crystal; system; theory; remark; result
gas-phase reaction Ni(EtCp)2 + HF → Ni(EtCp)F + EtCpH; -; PBE0-D3(BJ); "not checked against measurements; the saddle lies below the separated products; the barrier from the reactants' complex may be much higher"; "Δ‡H (one step, 298 K, from separated reactants) 47.5 kJ/mol; activation entropy at 298 K and 1 bar for a single step, relative to separated reactants -142 J/(mol K)"
the gas-phase reaction SiMe3(NEt2) + NH3 → SiMe3(NH2) + HNEt2; -; ωB97M-V//PBE0-D3(BJ); "not checked against measurements; the barrier from the reactants' complex may be much higher"; "Δ‡H (one step, 298 K, from separated reactants) 139.8 kJ/mol; single-step Gibbs energy of the transition state relative to separated reactants at 298 K and 1 bar 189 kJ/mol; single-step Gibbs energy of the transition state relative to separated reactants at 500 K and 1 bar 223 kJ/mol; single-step Gibbs energy of the transition state relative to separated reactants at 700 K and 1 bar 256 kJ/mol"
gas-phase reaction InMe3 + HF → InMe2F + CH4; -; ωB97M(2)//PBE0-D3(BJ); "not checked against measurements; the barrier from the reactants' complex may be much higher"; Δ‡H (one step, 298 K, from separated reactants) 4.9 kJ/mol
the gas-phase reaction GaMe2(NEtMe) → GaMe2(NHMe) + C2H4; -; ωB97M-V//PBE0-D3(BJ); not checked against measurements; "Δ‡H at 298 K (one step) 283.2 kJ/mol; single-step Gibbs free energy barrier at 298 K and 1 bar 283 kJ/mol; single-step Gibbs free energy barrier at 500 K and 1 bar 282 kJ/mol; single-step Gibbs free energy barrier at 700 K and 1 bar 282 kJ/mol"
gas-phase protolysis Mo(CH2CHCH2)Cp(CO)2 + CH3OH → Mo(CH2CHCH2)(CH3O)(CO)2 + CpH; -; ωB97M-V//ωB97X-D3(BJ); "this method missed its lab check on activation energies; the saddle lies below the separated products; part of the path wasn't followed, so the barrier may be higher"; singlet TS enthalpy relative to isolated reactants (T = 298 K) 150.4 kJ/mol
the gas-phase reaction Zr(N(CH3)2)3Cp → ZrH(N(CH3)2)2Cp + CH3NCH2; -; optB88-vdW//PBE0-D3(BJ); "the same calculation in ωB97M-V missed its lab check on main-group barriers; the saddle lies below the separated products"; one-step enthalpy of activation, 298 K 170.8 kJ/mol
gas-phase reaction Sb(OiPr)3 → SbH(OiPr)2 + Me2CO; -; PBE0-D3(BJ); not checked against measurements; "Δ‡H at 298 K (one step) 158.1 kJ/mol; entropy of activation at 298 K and 1 bar (one step) -7 J/(mol K)"
vapor-phase conversion of MoI4 and N2O to MoOI4 and N2 via oxygen transfer; -; r²SCAN-D4//ωB97X-D3(BJ); "the same calculation in ωB97M-V missed its lab check on activation energies; spin-contaminated"; singlet TS enthalpy relative to isolated reactants (T = 298 K) 110.5 kJ/mol
gas-phase abstraction Rh(acac)(cod) + OH → Rh(cyclo[CH2CH2CHCHCH2CHCHCH])(acac) + H2O; acac: acetylacetonate, cod: 1,5-cyclooctadiene; PBE0-D3(BJ)//ωB97X-D3(BJ); the same calculation in ωB97M-V missed its lab check on activation energies; 298 K activation enthalpy for the doublet channel measured from the separated-reactant asymptote -32.8 kJ/mol
gas-phase reaction Zn(nPr)2 → ZnH(nPr) + propene; -; ωB97M(2)//PBE0-D3(BJ); not checked against measurements; Δ‡H at 298 K (one step) 180.2 kJ/mol
gas-phase reaction MoOF4 + Si(OH)2(OSiH3)2 → MoO(OSi(OH)(OSiH3)2)F3 + HF; "second reactant: a molecular model of a geminal silanol; surface modeled: silica"; PW6B95-D3(BJ)//ωB97X-D3(BJ) (ωB97X-V for some structures); not checked against measurements; singlet TS enthalpy relative to isolated reactants (T = 298 K) 5.6 kJ/mol
exchange reaction AlH(CH3)2(g) + SiH2Cl2(g) → Al(CH3)2Cl(g) + SiH3Cl(g); -; PW6B95-D3(BJ)//ωB97X-D3(BJ); not checked against measurements; singlet TS enthalpy relative to isolated reactants (T = 298 K) -16.9 kJ/mol